Calculated properties

Within PET-OMAD-S+D3(BJ) (machine-learned potential), LiZrPtGa(110) surface (space group F-43m) (8.9 Å thick film) is found to have a γ_surf of 2.36 J/m^2.

Hf6HgBi2 (space group P-62m) was studied in DFT-PBEsol, where its calculated band gap Eg equals 0.00 eV.

Within DFT-HSE06, the point defect Ga_Cd (site 3 of 3) in Cd3Hg4ZnS8 (space group Pm) (1 of 6 replaced) is found to have a calculated widest DOS gap near the Fermi level EF of 0.954 eV and a calculated energy gap between occupied and unoccupied states of 0.000 eV.

Within PBEsol+U, the point defect Mn_Fe in Sr3HfFe2O9 (space group P-3m1) (1 of 6 replaced) is found to have a total magnetic moment per cell of 23 μB.

The point defect S_O in AgAlO2 (space group P6_3/mmc) (1 of 16 replaced) was studied in SevenNet-0 (machine-learned potential), where its substitution energy E_sub equals 3.46 eV.

CaScAuTe3 (space group P2_1/m) was studied in DFT-PBEsol, where its lattice parameter along the a axis equals 7.974 angstrom, its b lattice parameter equals 4.115 angstrom and its c-axis lattice parameter equals 9.879 angstrom.

BeZnSn2As4 (space group I-4) was studied in PET-MAD-S 1.6 (machine-learned potential), where its average volume per atom equals 23.8 A^3/atom.

Ta substituting for Nb (site 2 of 2) in HfNb2Mo3N6 (space group P312) (1 in 6) was studied in DFT-PBEsol, where its electronic DOS in a window of about ±0.4 eV centered on the Fermi energy equals 0.372 states/eV per atom.

A neutral Cu interstitial in LaPO4 (space group P6222) (36-atom cell, from the pure elements) was studied in DFT (LDA) (remark: doubtful: it includes the strain energy of another functional's geometry), where its defect formation enthalpy ΔHf equals 3.56 eV.

The point defect Ca_Mg in ordered Mg0.5Zn0.5La2 (space group P4/mmm) (1 of 4 replaced) was studied in MS0 (remark: doubtful: it includes the strain energy of another functional's geometry), where its substitution energy E_sub equals 0.76 eV.

Within MS-PBEl, YHf5In8 (space group P4/mbm) (distant pair) (remark: doubtful: it includes the strain energy of another functional's geometry) is found to have an energy of the pair relative to the two isolated defects of 0.033 eV.

Within DFT-HSE06, Ca2Pb4Te3Se3 (space group Pmmm) is found to have a threshold energy for strong absorption (10 per micrometer) of 2.220 eV, a 589 nm reflectivity of 38.99 %, a n(589 nm) of 4.303, an imaginary refractive index (589 nm) of 0.305, a n(193 nm) of 1.241 and an imaginary refractive index (193 nm) of 2.039.

A 2D form of ordered WS1.5Te0.5 (space group P2/m) (1L nanosheet) was studied in TASK, where its average electron effective mass equals 0.42 m0.

Pt2Ti2SiGe (space group P4mm) was studied in DFT-r2SCAN, where its electronic DOS in a window of about ±0.4 eV centered on the Fermi energy equals 0.462 states/eV per atom.

Within DFT-HSE06, In substituting for Al in Mg2RhAl4Ge2 (space group C2/m) (1 in 16) is found to have an electronic DOS in a window of about ±0.4 eV centered on the Fermi energy of 0.183 states/eV per atom.

Within PET-OMat-S (machine-learned potential), ZrNb5Mo10 (space group I-42m) (dopants close together) is found to have an energy of the pair relative to the two isolated defects of -0.025 eV.

Within DFT-PBEsol, the neutral point defect Vac_S (site 3 of 3) in Sc8P3S4 (space group C2/m) (relative to the pure elements, supercell of 30 atoms) is found to have a defect formation enthalpy ΔHf of 4.34 eV.

The neutral point defect Ag_Ca in CaAg2 (space group Imma) (24-atom host supercell, Ag-rich regime) was studied in DFT-HSE06 (remark: doubtful: it includes the strain energy of another functional's geometry), where its defect formation enthalpy ΔHf equals 0.67 eV.

Cd3Zn5S5Se3 (space group Pm) was studied in PBE0-1/3, where its calculated widest DOS gap near the Fermi level EF equals 3.370 eV and its calculated energy gap between occupied and unoccupied states equals 3.370 eV.

ScInGa2N4(010) surface (space group C2/m) (6.3 Å thick film) was studied in HSE03, where its calculated band gap Eg equals 0.94 eV.

TiTaMo3(010) surface (space group Fmm2) (9.1 Å thick film) was studied in DFT-PBEsol, where its electronic DOS in a window of about ±0.2 eV centered on the Fermi energy equals 1.011 states/eV per atom.

Within HISS, a (110) film of TiRh8 (about 11 Å thick ({100} on the underlying cubic axes), with Pt for the outermost Rh) is found to have a calculated band gap Eg of 0.00 eV.

Within r2SCAN+rVV10, CoNiZnGe(110) surface (space group F-43m) (4.0 Å thick film) is found to have a magnetic moment per atom of 0.47 μB/atom.

Within DFT-HSE06, tetragonal SrZrO3 (space group I4/mcm) is found to have a calculated band gap Eg of 5.24 eV.